DFT results

Compound & Symmetry & System & Theory & Result & experimental value \\
\hline
cubic TaNi$_{4}$Ir & #216 & - & r2SCAN & atomic volume 12.0 Å3/atom & - \\
Ag2Ga2Se3S & C2 & start: HSE06 & G0W0@HSE06 & smallest direct quasiparticle gap from G0W0 on top of HSE06 1.99 eV; E$_{g}$^dir − E$_{g}$ (HSE06+G0W0) 0.00 eV & - \\
orthorhombic Ti$_{4}$Cr$_{2}$Ge$_{5}$(011) & #72 & spin polarisation off & PBEsol & surface energy γ 1.95 J/m² & - \\
Cs2CdSnTe4 & I-42m & - & r²SCAN+rVV10 & E$_{f}$ -0.82 eV atom⁻¹ & - \\
orthorhombic CuCrTeO$_{6}$ & #34 & - & r2SCAN & crystal density 6.09 g/cc; E$_{compound}$ − E$_{competing}$ phases 19 meV/atom; E$_{coh}$ per atom 4.31 eV atom⁻¹ & - \\
TiTaC2 & R-3m & - & the RPA on the volume (on r²SCAN's orbitals) & V$_{0}$ (RPA) 10.58 Å3/atom & - \\
monoclinic LiLa$_{2}$RuO$_{6}$ & #14 & - & HSE06 & mean AM spin splitting at the HSE06 level 0.0282 eV & - \\
orthorhombic GaTeCl & #58 & - & optB86b-vdW & magnetic moment per atom 0.00 μ_B/atom & - \\
C14 MgCo$_{2}$ & - & - & r2SCAN & shear modulus μ 55 GPa; elastic modulus 143 GPa & - \\
LiCaAs & Pnma & - & diffusion Monte Carlo on cohesion (with LDA's fixed nodes, against r²SCAN+rVV10) & change in cohesive energy on going from DFT to diffusion QMC -0.19 eV atom⁻¹ & - \\
V3Al & Pm-3n & - & r2SCAN & highest magnetic moment on any atom 1.17 Bohr magnetons; saturation magnetic polarisation J$_{s}$ 0.00 T; magnitude of the spin polarisation of the Fermi-level density of states 0.00 %; energy change from FM to the most stable non-FM ordering -15 meV per magnetic atom & - \\
tetragonal Ta$_{2}$CrB$_{2}$(100) & #127 & spin polarisation off & r2SCAN & surface energy γ 3.99 J/m² & - \\
tetragonal Ag$_{2}$MgSiSe$_{4}$ & #82 & - & r²SCAN+rVV10 & atomic volume 24.7 Å3/atom & - \\
orthorhombic Ti$_{2}$Fe$_{3}$Pt$_{3}$(112) & #47 & - & r2SCAN & surface energy γ 2.06 J/m² & - \\
beta-ZnMoO$_{4}$ & - & - & r2SCAN & crystal density 5.72 g/cc; E$_{compound}$ − E$_{competing}$ phases -26 meV/atom; E$_{coh}$ per atom 5.06 eV atom⁻¹ & ZnMoO4 (P-1): density 4.34 g/cm³ \\
hexagonal Ca$_{3}$SbBO$_{3}$ & #194 & - & r2SCAN & magnetic moment per atom 0.00 μ_B/atom & - \\
orthorhombic Sr$_{3}$MgO$_{4}$ & #38 & - & r2SCAN & E$_{f}$ -2.79 eV atom⁻¹ & - \\
ScCrF6 & Fm-3m & - & r2SCAN & crystal density 2.92 g/cc; E$_{compound}$ − E$_{competing}$ phases 7 meV/atom; E$_{coh}$ per atom 5.26 eV atom⁻¹ & - \\
orthorhombic W$_{2}$Si & #70 & - & PBEsol+DMFT at 600 K with a fixed double counting & magnetic-ion contribution to the states at the poorer edge of the DMFT gap (0 if there is no gap or a wide band sets it) 0.00 % & - \\
cubic ScAlO$_{3}$ & #221 & - & HSE06 & calculated E$_{g}$ 2.86 eV & - \\
brannerite-type CoV$_{2}$O$_{6}$ & - & - & r²SCAN+DMFT at 600 K, paramagnetic & largest instantaneous local magnetic moment along one axis from DMFT 2.86 Bohr magnetons; largest persistent on-site moment along one axis in the paramagnetic DMFT solution 2.82 Bohr magnetons; PM-phase electronic gap within DMFT 2.5 eV & - \\
tetragonal FeZrSbO$_{6}$(100) & #102 & - & r²SCAN+U & surface energy γ 1.30 J/m² & - \\
rhombohedral HgAl$_{2}$O(BO$_{3}$)$_{2}$ & #155 & - & r2SCAN & crystal density 4.10 g/cc; E$_{compound}$ − E$_{competing}$ phases 58 meV/atom; E$_{coh}$ per atom 5.81 eV atom⁻¹ & - \\
(HI)(I2) & P-1 & - & r²SCAN+rVV10 & magnetic moment per atom 0.00 μ_B/atom & - \\